Calculated properties

Within GGA-PBE, a (010) slab of CoFe (Cmme, No. 67) (slab thickness = 8.1 Å) is found to have a net spin moment of 2.2 Bohr magnetons per atom.
Within SevenNet-l3i5 (machine-learned potential), a neutral fluorine monovacancy in cubic K2SiF6 (supercell size: 36 atoms, reference: pure elements) is found to have a formation energy E_f of 4.8 eV.